Computed values

## rhombohedral Cu3 In2 Te2 [No. 166]
LDA results
remark: doubtful: it includes the strain energy of another functional's geometry
heat of formation: 0.12 eV per atom